Ca6NiPd2In3 [Cmmm] by LDA (remark: doubtful: it includes the strain energy of another functional's geometry) -> energy of mixing from Ca2PdIn and Ca2NiIn in the P4/mmm structure 2.364 meV/atom